{"compound": "NaCl", "system": "with the lattice vectors of NaBr", "expt.": "unstrained NaCl (cubic, Fm-3m): band gap = 8.8 eV", "method": "GW (G0W0@LDA)", "calculated min. direct gap [eV]": 7.477}
{"compound": "cubic ScF3", "method": "r2SCAN meta-GGA", "calculated min. direct gap [eV]": 7.501}
{"compound": "Sc2InGaO6", "space_group": "#146", "system": "(0001) in-plane biaxial strain of -3.6%", "method": "DFT (PBEsol)", "calculated min. direct gap [eV]": 3.371}
{"compound": "Pt2S3Se", "space_group": "P3m1", "system": "on the lattice of Sn2S3Se", "method": "PBE+D3(BJ)", "calculated min. direct gap [eV]": 0.962}
{"compound": "Si2N2O", "space_group": "Cmc21", "system": "at 4 GPa", "method": "HSE06@PBE", "calculated min. direct gap [eV]": 6.816}
{"compound": "CdZn2Se3", "space_group": "P63mc", "method": "HSE06@PBE", "calculated min. direct gap [eV]": 1.705}
{"compound": "InGaAl3As5", "space_group": "#160", "system": "(0001) in-plane biaxial strain of -0.75%", "method": "HSEsol", "calculated min. direct gap [eV]": 1.071}
{"compound": "MgSiO3", "space_group": "#155", "system": "+2.4% strain applied along the [1-100] axis", "expt.": "unstrained MgSiO3 (enstatite, Pbca): band gap = 8.8 eV (300 K, normal-incidence specular reflectance)", "method": "PBEsol+D3", "calculated min. direct gap [eV]": 4.779}
{"compound": "B1 SiC", "expt.": "SiC (3C, F-43m): smallest direct gap = 6.0 eV (298 K)", "method": "GFN1-xTB (tight binding)", "calculated min. direct gap [eV]": 6.025}
{"compound": "Li2O", "space_group": "#224", "method": "r2SCAN meta-GGA", "calculated min. direct gap [eV]": 3.789}
{"compound": "GeSn2ZnO4", "space_group": "#129", "method": "HSE06@PBE", "calculated min. direct gap [eV]": 1.686}
{"compound": "TiSiC2", "space_group": "#156", "system": "-1.6% strain applied along the [11-20] axis", "method": "DFT (PBEsol)", "calculated min. direct gap [eV]": 0.764}
{"compound": "HfSiO4", "space_group": "#216", "system": "under 1.5 GPa", "method": "GW (G0W0@PBE)", "calculated min. direct gap [eV]": 7.121}
{"compound": "NaCu3O2", "space_group": "R-3m", "system": "at 2.5 GPa", "method": "PBE+D3(BJ)", "calculated min. direct gap [eV]": 1.216}
{"compound": "Ga4SiO8", "space_group": "#12", "system": "under 1.5 GPa", "method": "DFT (PBEsol)", "calculated min. direct gap [eV]": 2.696}
{"compound": "ordered CdS0.5Se0.5", "space_group": "#156", "method": "DFT (PBEsol)", "calculated min. direct gap [eV]": 0.635}
{"compound": "HfSn3O8", "space_group": "#111", "method": "GW (G0W0@PBE)", "calculated min. direct gap [eV]": 2.886}
{"compound": "HfTiAs2Br2", "system": "isolated sheet, biaxial strain ε∥ = +2%", "method": "PBE+U", "calculated min. direct gap [eV]": 1.563}
{"compound": "Ca3P2", "space_group": "#164", "method": "GLLB-SC", "calculated min. direct gap [eV]": 3.065}
{"compound": "ordered Si0.75Ge0.25O2", "space_group": "#123", "method": "DFT (PBE)", "remark": "doubtful", "calculated min. direct gap [eV]": 0.860}
{"compound": "InGaAl2Sb4", "space_group": "#115", "method": "HSE06@PBE", "calculated min. direct gap [eV]": 0.921}
{"compound": "ScAl3O6", "space_group": "Cm", "method": "DFT (PBE)", "calculated min. direct gap [eV]": 4.324}
{"compound": "TaNb2VO10", "space_group": "#6", "system": "(001) in-plane biaxial strain of -1.5%", "method": "DFT (PBEsol)", "calculated min. direct gap [eV]": 1.802}
{"compound": "cubic antiperovskite Na3OI", "system": "+2.4% equibiaxial strain in (001), other strain components zero", "method": "DFT-LDA", "calculated min. direct gap [eV]": 2.069}